Calculated properties

a-As2Se3, reaction As-As + HCl → As-Cl + H-As of one molecule with one As-As bond, at one 2.53 Å bond picked for a low product, with the attacked As bonded to 2 Se and 1 As, and the leaving As to 1 Se and 2 As at angles of 85° and 95° to the bond by rev-vdW-DF2 on r2SCAN+rVV10 geometries (remark: the same calculation in r2SCAN+rVV10 missed its lab check on reaction energies; a learned potential made the glass) -> net reaction energy E_rxn (reference: molecule in vacuum and empty glass matrix, negative values favorable) -0.16 eV
gas-phase ligand-exchange reaction ScH2Cl + BH3 → ScH3 + BH2Cl by CCSD(T)//ωB97X-D3(BJ) (remark: not checked against measurements) -> ΔH of reaction at 298 K 138.3 kJ mol⁻¹
α-cristobalite SiO2(101) with a single-silanol density of 4.9 nm⁻², band of the Hf-Cl stretch of Cl bonded to Hf (the lower in wavenumber of 2 such; one mode per cell) at the reacting site after the step Ta-O-H* + HfCl4 → Ta-O-HfCl3* + HCl (earlier: TaCl5 binds at O-H and loses Cl as HCl, then H2O replaces the grafted group's Cl with OH, releasing HCl (four times)), 1.6 nm² per periodic cell by DFT (PBEsol) (remark: such values missed their lab check in r2SCAN+rVV10; the product may have lower forms; less sure, as it couples to atoms that were held) -> ν̃_harm 305 1/cm
copper (111) (clean starting surface, added oxygen coverage 13.7 nm⁻²), recoil ejection of Cu from the surface, kick along the outward normal to Cu, 4 Cu-Cu and 2 Cu-O bonds to the surface, 0.93 Å below the highest atom, 0.66 nm² cell at 0 K, one trajectory at 7.974 eV recoil by r2SCAN molecular dynamics -> net potential-energy increase ΔE_p after 10.49 fs 0.75 eV, net potential-energy increase ΔE_p after 22.53 fs 1.45 eV, net potential-energy increase ΔE_p after 35.57 fs 2.66 eV, net potential-energy increase ΔE_p after 47.34 fs 3.29 eV, net potential-energy increase ΔE_p after 62.7 fs 3.65 eV, net potential-energy increase ΔE_p after 79.8 fs 4.40 eV
non-crystalline Ga-Zn oxide of metal composition Ga:Zn = 5:1, O atom (bonded to 2 Ga and 1 Zn; 2.79 Å from the defect) at an O vacancy holding one H (charge +1; as H on metal; the missing O was bonded to 3 Ga; nearest metals Ga at 1.6 Å, Ga at 1.9 Å, Ga at 3.0 Å, Ga at 3.2 Å and Ga at 3.6 Å) by DFT (r2SCAN) (remark: such values missed their lab check; a learned potential made the glass; includes a lasting rearrangement of the glass) -> NQCC C_Q for ¹⁷O -6.12 MHz, asymmetry parameter η of the electric field gradient tensor 0.49
C54-type TiSi2(001), clean and reconstructed, after S adsorption at 0.6 nm⁻², reaction S(g) → S(surface), 1.57 nm² slab cell by r2SCAN+rVV10 (remark: not checked against measurements; a rebuilt layer, which a real surface needn't reach) -> average reaction energy from zero to this coverage -5.43 eV
Pr-doped monoclinic ZrO2 (P21/c) with Pr on 12.5% of cation sites and charge-compensating vacancies on 3.12% of O sites, cell and ions relaxed to zero stress, single Zr28Pr4O62 SQS cell by DFT (PBEsol) -> tr(ε^S)/3 (static, relative) 21.2, lowest principal static κ at fixed strain 18.1, intermediate principal clamped static permittivity ε^S 21.8, maximum principal value of the clamped static dielectric tensor (constant strain) 23.6
P/1H-WS2 (one P atom, pristine free-standing monolayer) by r2SCAN+rVV10 (remark: r2SCAN+rVV10 missed the one such barrier measured) -> E_TS for permeation (relative to the free atom) 3.39 eV
amorphous In-Ga oxide (In:Ga = 2:1), In atom (bonded to 6 O at 2.13 to 2.34 Å), defect-free, quenched sample 5 by r2SCAN with semicore states (remark: such values missed their lab check, which had only other elements; a learned potential made the glass) -> C_Q(¹¹⁵In) 148 MHz
amorphous Ga2O3, O atom (bonded to 3 Ga at 1.82 to 1.95 Å) (the higher in coupling of 2 such), defect-free, quenched sample 8 by r2SCAN with semicore states (remark: such values missed their lab check; a learned potential made the glass) -> NQCC C_Q for ¹⁷O 5.58 MHz
a-MgSiO3, one triplet O2 molecule, at one cell's bottleneck, in a ring of 4 Mg, 2 Si and 6 O atoms, centred 1.98 Å from the nearest atom of the undisturbed glass, closest contact O to Mg 2.11 Å by r2SCAN on r2SCAN+rVV10 geometries (remark: not checked against measurements; a learned potential made the glass; bonds of the glass change; the search can miss sites where the gas takes an electron or reacts; counted from a lower form of the glass; the gas is partly an ion, which semilocal DFT favours) -> E_a for permeation (highest transition state on the easiest route through the glass vs. the free gas) 2.31 eV, energy barrier for diffusion along the easiest path through the glass (highest point minus lowest-energy site) 2.35 eV
Si(110), with one F on each top Si atom, etch step Cl2(g) → Cl (on a further Si and its neighbour Si) + Cl (on the site's own Si), with the surface's Si-Si parted (the first reaction of Cl2 near the Si-Si chain bond of (*Si)(*SiF)2SiF), 1.25 nm² cell by HSE06-D3(BJ)//r2SCAN+rVV10 (remark: r2SCAN+rVV10 missed its lab check on barriers; a higher saddle may lie on the way; another bond may react more easily) -> activation energy from the adsorbed state 1.03 eV, transition-state energy relative to the separated reactants 0.80 eV, activation energy of the reverse reaction 1.67 eV, overall activation barrier ΔE‡ (largest uphill difference between any state and a subsequent one) 1.03 eV
α-GaN, Cd–Fe complex (Cd_Ga–Fe_Ga), most favourable atomic arrangement for each defect charge by DD-r2SCAN (remark: its two charges lie on unlike sites or axes; not checked against measurements) -> (-/0) charge transition level above the VBM 0.99 eV, rate of change with pressure of E_T − E_V for the (0/-1) level 7 meV/GPa, pressure coefficient of the (0/-1) transition level relative to the conduction band, as depth below the CBM 30 meV/GPa
4H-CSi, Ti–vacancy complex (Ti_Si–V_Si), hk configuration on Si sites, total magnetic moment 2 μ_B for q = -2 and 1 μ_B for q = -3 by DFT (r2SCAN) -> generalised configuration coordinate offset ΔQ between the -2 and -3 charge states 1.07 amu^½ Å, maximum ionic displacement between the -2 and -3 charge states 0.10 angstrom
reaction Co(iPr-amd)2* → Co(iPr-amd)* + iPr-amd* on Si-terminated CoSi2(111) precovered with 6.1 Co per nm², 1.49 nm² cell, iPr-amd: N,N'-diisopropylacetamidinate by harmonic transition-state theory on optB88-vdW//rev-vdW-DF2 (remark: the same calculation in rev-vdW-DF2 missed its lab check on clean surfaces' barriers; the program warned about an electronic state; DFT didn't follow the whole path; may be too fast, as any rise to the separated fragments isn't counted) -> log10 of the forward rate coefficient in s⁻¹ at 200 °C 8.5, log10 of the forward rate coefficient in s⁻¹ at 300 °C 9.4, log10 of the forward rate coefficient in s⁻¹ at 400 °C 10.1
dissociation of adsorbed CH2C(O)CHCHCHC into adsorbed CH2C(O)CCHCHC and H on Pt(111) by harmonic transition-state theory on rev-vdW-DF2 (remark: this method missed its lab check on barriers) -> log10 of the forward rate coefficient in s⁻¹ at 200 °C 7.4, log10 of the forward rate coefficient in s⁻¹ at 300 °C 8.6, log10 of the forward rate coefficient in s⁻¹ at 400 °C 9.4, log10 of the reverse reaction rate per site in s⁻¹ at unit coverages and 300 °C 7.8
HfN (Fm-3m) by DFT (r2SCAN) (remark: not checked against measurements) -> ballistic conductance per cross-sectional area of the bulk crystal for [111] transport at 300 K 1.19 ×10¹⁵ S/m²
wurtzite AlN (P63mc), Ge–Ge complex (Ge_Al–Ge_Al), charge +1, spin 1/2, about Cs symmetry, nucleus: Al with 4 N at 1.88 to 1.90 Å, 6.23 Å from the atom with the most spin, mean of 2 alike by hybrid DFT (HSE06) (remark: this charge is never the stable one; rough, as it's sensitive to the k-mesh; the isotropic part lacks core polarization) -> a_iso(²⁷Al) 13.0 MHz, b(²⁷Al) = (A_∥ − A_iso)/2 0.25 MHz
monoclinic HfO2 (P21/c), Ba–W complex (Ba_Hf–W_Hf), charge +1, spin 1/2, about C1 symmetry, nucleus: O with 3 Hf at 2.05 to 2.12 Å, 2.65 Å from the atom with the most spin by r2SCAN on HSE06 geometries (remark: a lower, rearranged state exists; in a test radical the isotropic part was over 25% off the all-electron value) -> isotropic ¹⁷O hyperfine constant A_iso -8.17 MHz, ¹⁷O anisotropic hfi parameter (A∥ − a)/2 -5.07 MHz
surface reaction cyclo[CH2CH2CH2CHCHCH](ads) → chd(ads) + H(ads) on Ir(100), chd: 1,3-cyclohexadiene by harmonic transition-state theory on r2SCAN+rVV10//rev-vdW-DF2 (remark: the same calculation in rev-vdW-DF2 missed its lab check on barriers) -> log10 of the forward rate coefficient in s⁻¹ at 200 °C 10.4, log10 of the forward rate coefficient in s⁻¹ at 300 °C 10.9, log10 of the forward rate coefficient in s⁻¹ at 400 °C 11.3, log10 of the reverse reaction rate per site in s⁻¹ at unit coverages and 300 °C 3.8
gas-phase dissociative electron attachment e⁻ + V(SiMe3)Cl3 → VCl3 + SiMe3⁻ by ωB97M-V//ωB97X-D3(BJ) (remark: not checked against measurements) -> thermodynamic threshold energy at 0 K 0.81 eV
surface-hydroxylated (0001) α-Al2O3 (areal density of bridging OH = 15.3 nm⁻²), C atom (in a molecule with no bond to the surface; bonded to H, 2 C and Co; one of 5 alike) of intact adsorbed CoCp(CO)2, surface coverage 0.73 nm⁻² by HSE06 ΔSCF on r2SCAN+rVV10 geometries (remark: not checked against measurements) -> core-level C 1s binding-energy shift (relative to C bonded to H, 2 C and Co in gaseous CoCp(CO)2) -0.90 eV
Al3Ti (I4/mmm), Cr substituting for Ti (Cr_Ti) by DFT (r2SCAN) -> partial charge on chromium from Bader analysis -0.12 e, magnetic moment on the Cr atom 2.48 μB, relaxation volume -4.0 Å^3, shortest chromium-aluminum distance 2.67 angstrom
Si-O bond breaking by acid hydrolysis (H3O⁺, aqueous) in the Si(OSiH3)(OH)2-OSiH3 cluster model of SiO2, explicit solvation by 4 further H2O, 1 mol dm⁻³ etchant, by an associative mechanism by r2SCAN-D4/SMD//B3LYP-D4 (remark: this method missed its lab check; the change with temperature is unreliable; probably too high, as the hydronium must stay beside the bond) -> per-bond log10 TST rate (rate in s⁻¹) for 1 M etchant at T = 80 °C -0.4, per-bond log10 TST rate (rate in s⁻¹) for 1 M etchant at T = 160 °C 0.3